crystal & symmetry & case & theory & remark & result \\
\hline
HfGe$_{2}$ (hafnium germanide) & Fddd, no. 70 & using the TiGe$_{2}$ cell parameters & r2SCAN & - & electronic density of states near the Fermi level (within about 0.2 eV) 0.272 states/eV per atom; ħω_p (directional average) 6.105 eV; bulk resistivity × MFP, directional mean 12.62 10⁻¹⁶ Ω m² \\
Nb2S & P4/nmm & +3% uniaxial strain along [110] & LDA & - & electronic density of states near the Fermi level (within about 0.2 eV) 0.661 states/eV per atom; strain energy E$_{s}$ 11.23 meV atom⁻¹; stress along the uniaxial loading direction (positive for tension) 7.300 GPa \\
Al-Cu compound AlCu & Cmcm, no. 63 & - & LDA & - & electronic density of states near the Fermi level (within about 0.2 eV) 0.279 states/eV per atom; Fermi velocity averaged over the Fermi surface 9.793 10⁵ m/s \\
ordered ScSi$_{1.5}$Ge$_{0.5}$ & R$\bar{3}$m, no. 166 & using the Sc$_{2}$Al$_{3}$Ge cell parameters & HSE06 & doubtful & electronic density of states near the Fermi level (within about 0.2 eV) 0.869 states/eV per atom \\